Computed values

Crystal; Symmetry; System; Functional; Remark; Result
alpha-Ga2O3; R-3c; Cu on Ga's site, neutral, 2 unpaired electrons, averaged over directions; r²SCAN + T-matrix and Boltzmann transport; "this method missed its lab check; leaves out scattering by the defect's spin or reorientation"; critical defect density nc for a 10% loss of lattice thermal conductivity (LTC) at 300 K 9.6e+20 per cm³
zinc-blende GaSb; -; Na_Ga center, net charge -2, off-centre Na in the optimised geometry, akin to an interstitial with an adjacent vacancy, scattering by mobile carriers omitted; PBEsol (partly with r²SCAN force constants) + T-matrix and Boltzmann transport; "the same calculation in r2SCAN missed its lab check on dopants that give free carriers; the defect's scattering is probably a little low; from a small supercell, whose images affect the defect strongly; the host's gap nearly or wholly closes in this functional"; "critical defect density nc for a 10% loss of lattice thermal conductivity (LTC) at 300 K 1.5e+18 per cm³; critical defect density nc for a 50% loss of lattice thermal conductivity (LTC) at 300 K 2.9e+19 per cm³"